## an O vacancy with 2 N in place of 2 O beside it near the interface of amorphous HfO2 on amorphous In2O3, 5.4 Å into the amorphous HfO2 from interface 1
HSE06 results
remark: one site in one model; shallow levels aren't counted; involves a charge at which two N have bonded as N2 or its anion; the defect moves or rebonds away from this site
most stable charge state over the full EF range of the a-In2O3 bandgap: 6 e